Hg₃Te₂Br₂ in I2₁3, #199 by r2SCAN+rVV10 -> density 7.70 g/cm³, energy above competing phases -57 meV/atom, cohesive energy 1.87 eV/atom [observed: density 7.59 g/cm³ (cubic, calculated from X-ray cell)]
calcium iron oxide (Ca₄Fe₉O₁₇) in P1, #1 by r2SCAN+U+rVV10 -> density 4.44 g/cm³, energy above competing phases 26 meV/atom, states at Fermi level 0.12 per eV per atom
ordered In₀.₅Ga₁.₅O₃ in R3, #146 by r²SCAN -> density 6.74 g/cm³, energy above competing phases 44 meV/atom, cohesive energy 4.78 eV/atom
Zr₂PbC MAX phase by r²SCAN -> density 8.93 g/cm³, energy above competing phases -37 meV/atom, cohesive energy 6.25 eV/atom, states at Fermi level 0.41 per eV per atom [observed: density 9.2 g/cm³ (M2AX (211 MAX phase), theoretical density from lattice parameters)]
Ca3Cu2Al7 in R-3m by r²SCAN -> density 3.17 g/cm³, energy above competing phases 3 meV/atom, cohesive energy 3.62 eV/atom, states at Fermi level 0.36 per eV per atom
Li₄MnGeO₆ in C2, #5 by r2SCAN+U -> density 4.18 g/cm³, energy above competing phases 1 meV/atom
half-Heusler ZrIrSb by r²SCAN -> density 10.61 g/cm³, energy above competing phases -350 meV/atom, cohesive energy 6.23 eV/atom
Ca2BeSi2O7 in P-421m by r²SCAN -> density 3.12 g/cm³, energy above competing phases -11 meV/atom, cohesive energy 6.32 eV/atom [observed: density 3.113 g/cm³ (gugiaite, X-ray density)]
barium gallium germanide (Ba₃Ga₂Ge₂) in Immm, #71 by r²SCAN -> density 5.29 g/cm³, energy above competing phases -18 meV/atom, cohesive energy 3.47 eV/atom, states at Fermi level 0.33 per eV per atom
CaYAlSiO₆ in Pc, #7 by r²SCAN -> density 4.79 g/cm³, energy above competing phases 115 meV/atom, cohesive energy 6.51 eV/atom
scandium selenide (ScSe₅) in Cmcm, #63 by r2SCAN+D4 -> density 4.69 g/cm³, energy above competing phases 130 meV/atom, states at Fermi level 0.22 per eV per atom
Zr3O in R-3c by r²SCAN -> density 6.70 g/cm³, energy above competing phases -13 meV/atom, states at Fermi level 0.34 per eV per atom
intermetallic Ti₂NbCo₃ in Imma, #74 by r²SCAN -> density 7.34 g/cm³, energy above competing phases 10 meV/atom, cohesive energy 5.30 eV/atom, states at Fermi level 0.55 per eV per atom
ZnTeO₄ in P2/c, #13 by r²SCAN -> density 6.38 g/cm³, energy above competing phases -19 meV/atom, cohesive energy 3.77 eV/atom
calcium scandium silicide (Ca₃ScSi₈) in P-4m2, #115 by r²SCAN -> density 2.73 g/cm³, energy above competing phases 87 meV/atom, cohesive energy 4.35 eV/atom, states at Fermi level 0.29 per eV per atom
gallium hafnium nitride (GaHf₃N₂) in P6₃/mmc, #194 by r²SCAN -> density 12.47 g/cm³, energy above competing phases 51 meV/atom, cohesive energy 6.73 eV/atom, states at Fermi level 0.36 per eV per atom
intermetallic UCo in I2₁3, #199 by r²SCAN -> density 16.09 g/cm³, energy above competing phases -66 meV/atom, cohesive energy 5.22 eV/atom, states at Fermi level 0.84 per eV per atom [observed: density 15.37 g/cm³ (body-centered cubic)]
rock-salt potassium chloride in Fm-3m, #225 by r2SCAN+rVV10 -> density 2.04 g/cm³, energy above competing phases -344 meV/atom, cohesive energy 3.41 eV/atom [observed: density 1.987 g/cm³ (sylvite, single crystal, 298 K), cohesive energy 3.21 eV per atom]
titanium disulfide in R-3m, #166 by optB86b-vdW -> density 3.00 g/cm³, energy above competing phases 27 meV/atom, states at Fermi level 0.10 per eV per atom [observed: TiS2 (P-3m1): density 3.21 g/cm³ (polycrystal)]
wurtzite aluminum nitride in P6₃mc, #186 by r²SCAN -> density 3.27 g/cm³, energy above competing phases -1623 meV/atom, cohesive energy 5.82 eV/atom [observed: density 3.26 g/cm³ (2H), cohesive energy 5.79 eV per atom]
Cu3PSe4 in Pmn21 by r²SCAN -> density 5.47 g/cm³, energy above competing phases -18 meV/atom, cohesive energy 3.35 eV/atom
scandium mercury nitride (Sc₃HgN) in Pm-3m, #221 by r²SCAN -> density 6.70 g/cm³, energy above competing phases -106 meV/atom, cohesive energy 4.71 eV/atom, states at Fermi level 0.16 per eV per atom
Sc₃Se₃S in Pm-3m, #221 by r2SCAN+rVV10 -> density 4.47 g/cm³, energy above competing phases 105 meV/atom, cohesive energy 5.35 eV/atom, states at Fermi level 0.24 per eV per atom
1T-chromium diselenide by r2SCAN+rVV10 -> density 5.74 g/cm³, energy above competing phases 43 meV/atom, cohesive energy 3.70 eV/atom, states at Fermi level 0.49 per eV per atom
NdBi₃O₄Cl₄ in Pmm2, #25 by HSE -> density 6.90 g/cm³, energy above competing phases -9 meV/atom
Rb(O₂)₃ in C2/c, #15 by r²SCAN -> density 2.82 g/cm³, energy above competing phases -16 meV/atom, cohesive energy 2.98 eV/atom
magnesium phosphide in Ia-3, #206 by r2SCAN+rVV10 -> density 2.08 g/cm³, energy above competing phases -207 meV/atom, cohesive energy 3.32 eV/atom [observed: density 2.05 g/cm³]
uranium niobium carbide (UNbC₂) in R-3m, #166 by r²SCAN -> density 11.30 g/cm³, energy above competing phases -72 meV/atom, cohesive energy 7.33 eV/atom, states at Fermi level 0.73 per eV per atom
chalcopyrite ZnSiSb₂ by r²SCAN -> density 5.10 g/cm³, energy above competing phases 45 meV/atom, cohesive energy 2.84 eV/atom
barium zirconium telluride (BaZr₄Te₈) in R-3m, #166 by r2SCAN+rVV10 -> density 5.43 g/cm³, energy above competing phases 39 meV/atom, cohesive energy 4.74 eV/atom, states at Fermi level 0.38 per eV per atom
intermetallic MgTi₄Co₅ in R-3m, #166 by r²SCAN -> density 6.39 g/cm³, energy above competing phases 7 meV/atom, cohesive energy 4.73 eV/atom, states at Fermi level 0.38 per eV per atom
lanthanum iridium germanide (La₂Ir₂Ge) in C2/c, #15 by r²SCAN -> density 11.05 g/cm³, energy above competing phases 21 meV/atom, cohesive energy 6.06 eV/atom, states at Fermi level 0.57 per eV per atom